Simulation summary

alpha-TcCl3, Ru_{Tc} center, 1 of 6 replaced / rVV10 / substitution energy: 1.02 eV
monoclinic NbOI3 [#5], Zr_{Nb} center, 1 of 6 replaced / HSE06 (remark: doubtful: it includes the strain energy of another functional's geometry) / substitution energy: -0.96 eV
orthorhombic InS, Pt_{In} center, 1 of 16 replaced / vdW-DF3-opt2 (remark: doubtful: it includes the strain energy of another functional's geometry) / substitution energy: 1.41 eV
A15 Mo3Si [#223], Zn_{Mo} center, 1 of 24 replaced / PBEsol / substitution energy: 1.84 eV
tetragonal RhPd2Cu9 [#123], Pt_{Pd} center, 1 of 8 replaced / MACE-MPA-0 (machine-learned potential) / substitution energy: -0.14 eV
TlPO4 [Cmcm], Sn substituting for Tl, 1 in 6 / SevenNet-l3i5 (machine-learned potential) / substitution energy: -2.69 eV
La2Au4ZnGa3 [C222], Zr substituting for La, 1 in 6 / PBEsol / substitution energy: 1.93 eV
tetragonal La2Ga2Sn [#127], Al_{Sn} center, 1 of 6 replaced / PET-OMat-S (machine-learned potential) / substitution energy: 0.69 eV
Pt4Ni3Al2 [C2/m], Co substituting for Pt (next to 4 Al, 4 Ni and 4 Pt), 1 in 16 / mBEEF (remark: doubtful: it includes the strain energy of another functional's geometry) / substitution energy: -0.11 eV
hexagonal BaNi2Al9 [#191], Sn_{Al} center (2-fold site), 1 of 18 replaced / LDA (remark: doubtful: it includes the strain energy of another functional's geometry) / substitution energy: 1.10 eV
cubic CaFe4Sb12 [#204], Cd_{Sb} center, 1 of 24 replaced / r²SCAN (remark: doubtful: the cells may be in different spin or electronic states, so their differences needn't come from the stated change) / substitution energy: 0.95 eV
K2NaNbO4 [I-4], rubidium-for-potassium substitution (site 2 of 2), sublattice concentration 1/10 / optB88-vdW (remark: doubtful: it includes the strain energy of another functional's geometry) / substitution energy: -0.44 eV
triclinic AgVO3 [#1], Zn_{Ag} center (site 2 of 4), 1 of 8 replaced / GAM (remark: doubtful: it includes the strain energy of another functional's geometry) / substitution energy: -0.51 eV
tetragonal CoCu3Al4 [#123], Zn_{Al} center (next to 6 Al and 8 Cu), 1 of 16 replaced / r²SCAN / substitution energy: 0.01 eV
rhombohedral CuPtF6 [#148], Bi_{Pt} center, 1 of 4 replaced / r2SCAN+D3(BJ)-ATM (remark: doubtful: it includes the strain energy of another functional's geometry) / substitution energy: -4.22 eV
tetragonal TiTaCo2Al4 [#99], Hf_{Ta} center, 1 of 4 replaced / r2SCAN+rVV10 / substitution energy: -0.32 eV
tilasite (CaMgAsO4F), Bi_{Ca} center, 1 of 4 replaced / MACE-MPA-0+D3(BJ) (machine-learned potential) / substitution energy: 4.53 eV
W2SnS4Se2 [P1], Cl substituting for S (site 4 of 4), 1 in 16 / rVV10 / substitution energy: -0.40 eV
orthorhombic ZrAuGaSn [#47], Al_{Ga} center, 1 of 8 replaced / MACE-MPA-0 (machine-learned potential) / substitution energy: 0.02 eV
orthorhombic Sc2SbBi [#57], Ge_{Bi} center, 1 of 8 replaced / MACE-MPA-0 (machine-learned potential) / substitution energy: 0.40 eV
trigonal Ga4Al2AsSb5 [#156], Te_{Sb} center (site 3 of 5), 1 of 20 replaced / HSE06 (remark: doubtful: it includes the strain energy of another functional's geometry) / substitution energy: 0.46 eV
monoclinic AgZnBi [#12], Sb_{Zn} center, 1 of 8 replaced / HSE06 (remark: doubtful: it includes the strain energy of another functional's geometry) / substitution energy: 0.76 eV
Ba2AuO2Cl [R-3m], Br substituting for Cl, 1 in 7 / HSE06 (remark: doubtful: it includes the strain energy of another functional's geometry) / substitution energy: 0.36 eV
Mg2Sc2Ir4B [I4/mmm], C substituting for B, 1 in 4 / PBEsol / substitution energy: 1.38 eV
monoclinic CsSbF4 [#5], Br_{F} center (1-fold site), 1 of 16 replaced / SCAN+rVV10 (remark: doubtful: it includes the strain energy of another functional's geometry) / substitution energy: 2.48 eV
monoclinic BaPtAs2O8 [#12], Sb_{As} center, 1 of 6 replaced / MACE-MPA-0 (machine-learned potential) / substitution energy: 0.55 eV
monoclinic ScRhNiSi3 [#12], Sn_{Si} center (3-fold site), 1 of 24 replaced / PBEsol / substitution energy: 0.89 eV
D019 MoCo3 [#194], Hf_{Mo} center, 1 of 6 replaced / MS-B86bl (remark: doubtful: it includes the strain energy of another functional's geometry) / substitution energy: -1.10 eV
kesterite Cu2ZnSnSe4 [#82], Cl_{Se} center, 1 of 20 replaced / WC (remark: doubtful: it includes the strain energy of another functional's geometry) / substitution energy: -0.36 eV
orthorhombic TaVO5 [#62], Nb_{Ta} center, 1 of 4 replaced / HSE06 (remark: doubtful: it includes the strain energy of another functional's geometry) / substitution energy: 0.63 eV
monoclinic SnPtO4 [#10], Bi_{Sn} center, 1 of 4 replaced / r²SCAN / substitution energy: 2.92 eV
A15 V3Sb [Pm-3n], Bi substituting for Sb, 1 in 8 / r²SCAN / substitution energy: 1.52 eV